First-principles data

[r²SCAN] MgSbSm (space group No. 139) (remark: 4f moments left out): magnetization M = 0.0 μB/atom